According to r2SCAN+rVV10 on rev-vdW-DF2 geometries, an ordered monolayer of the phosphonic acid C12H27O3P (R-PO(OH)2 → RPO3H* + ½ H2, R = dodecyl) on clean Mo(110) (3.58 molecules per nm², 1 per cell) (remark: not checked against measurements) has a monolayer formation energy per molecule from the uncoated substrate and the vapor (negative values favorable) of -3.82 eV and a work function Φ of the uncoated substrate of 4.76 eV.
At the rev-vdW-DF2 level, an ordered monolayer of the thiol C4H10S (R-SH → RS* + ½ H2, R = butyl) on clean Co(0001) (5.44 molecules per nm², 2 per cell) (remark: not checked against measurements) shows a monolayer formation energy per molecule from the uncoated substrate and the vapor (negative values favorable) of -1.97 eV, a ΔE_rxn per unit area (vs uncoated surface + gas, negative if exothermic) of -10.7 eV/nm² and a work function Φ of the uncoated substrate of 5.23 eV.
According to BEEF-vdW on rev-vdW-DF2 geometries, an ordered monolayer of the thiol C6H5F9S (R-SH → RS* + ½ H2, R = 1H,1H,2H,2H-perfluorohexyl) on clean Ag(111) (2.32 molecules per nm², 1 per cell) (remark: not checked against measurements; without the metal adatoms that real thiolates bind) has a monolayer formation energy per molecule from the uncoated substrate and the vapor (negative values favorable) of -0.80 eV.
According to BEEF-vdW on rev-vdW-DF2 geometries, an ordered monolayer of the phosphonic acid C8H19O3P (R-PO(OH)2 → RPO3* + H2, R = octyl) on clean Au(111) (3.92 molecules per nm², 2 per cell) (remark: not checked against measurements; without the herringbone reconstruction) has a monolayer formation energy per molecule from the uncoated substrate and the vapor (negative values favorable) of 1.20 eV and a work function Φ of the uncoated substrate of 5.39 eV.
At the r2SCAN+rVV10 on rev-vdW-DF2 geometries level, an ordered monolayer of the phosphonic acid C12H27O3P (R-PO(OH)2 → RPO3H* + ½ H2, R = dodecyl) on bare (100) surface of TiN (3.2 molecules per nm², 2 per cell) (remark: not checked against measurements) shows a monolayer formation energy per molecule from the uncoated substrate and the vapor (negative values favorable) of -4.26 eV and a work function Φ of the uncoated substrate of 2.79 eV.
According to rev-vdW-DF2, an ordered monolayer of the alkyne C8H6 (Si-H* + R-C≡CH → Si-CH=CHR*, R = phenyl) on H-passivated Si(111) surface with one H per top-layer Si (5.21 molecules per nm², 2 per cell) (remark: not checked against measurements) has a monolayer formation energy per molecule from the uncoated substrate and the vapor (negative values favorable) of -2.30 eV and a ΔE_rxn per unit area (vs uncoated surface + gas, negative if exothermic) of -12.0 eV/nm².
At the BEEF-vdW on rev-vdW-DF2 geometries level, an ordered monolayer of the amine C8H19N (R-NH2 → RNH2*, R = octyl) on bare m-HfO2(-111) surface (4.58 molecules per nm², 2 per cell) (remark: not checked against measurements) shows a monolayer formation energy per molecule from the uncoated substrate and the vapor (negative values favorable) of -1.14 eV.
At the BEEF-vdW on rev-vdW-DF2 geometries level, an ordered monolayer of the thiol C18H38S (R-SH → RS* + H*, R = octadecyl, H* on a surface anion) on bare rutile TiO2(110) (2.61 molecules per nm², 1 per cell) (remark: not checked against measurements; sensitive to the slab's thickness) shows a monolayer formation energy per molecule from the uncoated substrate and the vapor (negative values favorable) of -1.57 eV.